Computed values

Lu-doped wurtzite Al₀.₇₅Sc₀.₂₅N with Lu on 8.33% of cation sites (zero pressure, single Al₃₂Sc₁₂Lu₄N₄₈ SQS realization, uniform (no nucleation or domain walls) switching through the layered hexagonal structure) was studied in r2SCAN (remark: the same calculation in r2SCAN+rVV10 missed its lab check; real films switch at far lower fields), where its intrinsic coercive field from the maximum slope of the switching path, forward equals 16.7 MV/cm and its intrinsic coercive field from the maximum slope of the switching path, backward equals 15.1 MV/cm.
the polar Pca2₁ phase of HfO₂ with 3.12 cat.% Sr and compensating vacancies on 1.56% of O sites ((111) film, -3% biaxial strain, Hf₃₁SrO₆₃ SQS cell, homogeneous polarization switching via Pbcm with O crossing the cation planes) was studied in LDA (remark: the same calculation in r2SCAN+rVV10 missed its lab check; real films switch at far lower fields), where its intrinsic coercive field from the maximum slope of the switching path, forward equals 17.7 MV/cm and its intrinsic coercive field from the maximum slope of the switching path, backward equals 22.8 MV/cm.
Ga-doped wurtzite Al₀.₆₇Sc₀.₃₃N with Ga on 16.7% of cation sites (uniform switching path through layered-hexagonal, (0001) film, ε_biax = +2%, one quasirandom Al₂₄Sc₁₆Ga₈N₄₈ cell) was studied in r2SCAN (remark: the same calculation in r2SCAN+rVV10 missed its lab check; real films switch at far lower fields), where its intrinsic coercive field from the maximum slope of the switching path, forward equals 17.2 MV/cm and its intrinsic coercive field from the maximum slope of the switching path, backward equals 17.1 MV/cm.
Within PBEsol, Y-doped wurtzite GaN with Y on 33.3% of cation sites (uniform switching path through layered-hexagonal, (0001) film, ε_biax = -1%, one quasirandom Ga₃₂Y₁₆N₄₈ cell) (remark: the same calculation in r2SCAN+rVV10 missed its lab check; real films switch at far lower fields) is found to have an intrinsic coercive field from the maximum slope of the switching path, forward of 28.8 MV/cm and an intrinsic coercive field from the maximum slope of the switching path, backward of 29.6 MV/cm.
Within r2SCAN+rVV10, polar orthorhombic HfO₂ with Si substituting for 6.25% of the cations (+1% biaxially strained (111) film, disorder represented by a single Hf₃₀Si₂O₆₄ SQS, concerted polarization flip, polar and spacer layers exchanging roles) (remark: this method missed its lab check; real films switch at far lower fields) is found to have an intrinsic coercive field from the maximum slope of the switching path, forward of 7.8 MV/cm and an intrinsic coercive field from the maximum slope of the switching path, backward of 7.9 MV/cm.
polar orthorhombic (Pca21) Hf0.5Zr0.5O2 with W on 12.5% of the cation sites and compensating vacancies on 6.25% of the cation sites (stress-free, one quasi-random Zr14Hf12W4O64 cell, uniform polarization reversal with oxygen crossing the cation planes, through Pbcm) was studied in r2SCAN+rVV10 (remark: this method missed its lab check; the polar phase is strongly distorted; real films switch at far lower fields), where its intrinsic coercive field from the maximum slope of the switching path, forward equals 19.6 MV/cm and its intrinsic coercive field from the maximum slope of the switching path, backward equals 17.0 MV/cm.
Within PBEsol, ZrO₂ (polar orthorhombic, Pca2_1) co-doped with La on 3.12% and Y on 3.12% of cation sites, with charge-compensating vacancies on 1.56% of the O sublattice (σ = 0, one Zr₃₀LaYO₆₃ SQS supercell, coherent polarization reversal with polar/spacer layer exchange) (remark: the same calculation in r2SCAN+rVV10 missed its lab check; real films switch at far lower fields) is found to have an intrinsic coercive field from the maximum slope of the switching path, forward of 7.7 MV/cm and an intrinsic coercive field from the maximum slope of the switching path, backward of 6.5 MV/cm.
Within r2SCAN, polar orthorhombic Hf₀.₅Zr₀.₅O₂ with Ce substituting for 25% of the cations (zero pressure, single Hf₁₂Zr₁₂Ce₈O₆₄ SQS realization, uniform (no nucleation or domain walls) switching through the tetragonal phase) (remark: the same calculation in r2SCAN+rVV10 missed its lab check; real films switch at far lower fields) is found to have an intrinsic coercive field from the maximum slope of the switching path, forward of 6.2 MV/cm and an intrinsic coercive field from the maximum slope of the switching path, backward of 4.5 MV/cm.
polar orthorhombic (Pca21) ZrO2 with Ca on 3.12% of the cation sites, compensating vacancies on 1.56% of the O sites and uncompensated vacancies on 1.56% of the O sites (stress-free, one quasi-random Zr31CaO62 cell, uniform polarization reversal with oxygen crossing the cation planes, through Pbcm) was studied in LDA (remark: the same calculation in r2SCAN+rVV10 missed its lab check; real films switch at far lower fields), where its intrinsic coercive field from the maximum slope of the switching path, forward equals 13.9 MV/cm and its intrinsic coercive field from the maximum slope of the switching path, backward equals 13.8 MV/cm.
polar orthorhombic Hf₀.₅Zr₀.₅O₂ with Ti substituting for 9.38% of the cations (zero pressure, single Zr₁₅Hf₁₄Ti₃O₆₄ SQS realization, uniform (no nucleation or domain walls) switching through the tetragonal phase) was studied in PBEsol (remark: the same calculation in r2SCAN+rVV10 missed its lab check; real films switch at far lower fields), where its intrinsic coercive field from the maximum slope of the switching path, forward equals 10.9 MV/cm and its intrinsic coercive field from the maximum slope of the switching path, backward equals 14.5 MV/cm.
Within r2SCAN, polar orthorhombic ZrO₂ with Ce substituting for 3.12% of the cations (zero external stress, single Zr₃₁CeO₆₄ SQS cell, concerted ferroelectric switching by O migration across the cation layers via Pbcm) (remark: the same calculation in r2SCAN+rVV10 missed its lab check; real films switch at far lower fields) is found to have an intrinsic coercive field from the maximum slope of the switching path, forward of 14.3 MV/cm and an intrinsic coercive field from the maximum slope of the switching path, backward of 14.3 MV/cm.
ZrO₂ (polar orthorhombic, Pca2_1) co-doped with Y on 3.12% and Sc on 3.12% of cation sites, with charge-compensating vacancies on 1.56% of the O sublattice (σ = 0, one Zr₃₀YScO₆₃ SQS supercell, coherent polarization reversal with polar/spacer layer exchange) was studied in r2SCAN+rVV10 (remark: this method missed its lab check; real films switch at far lower fields), where its intrinsic coercive field from the maximum slope of the switching path, forward equals 8.3 MV/cm and its intrinsic coercive field from the maximum slope of the switching path, backward equals 6.0 MV/cm.